First-principles data

According to PBE+D4, Ga3PAsSb [Cm, No. 8] has a volume per atom of 23.7 Å3/atom. At the DFT (LDA) level, hexagonal CsMgCl3 shows a volume per atom of 25.9 Å3/atom.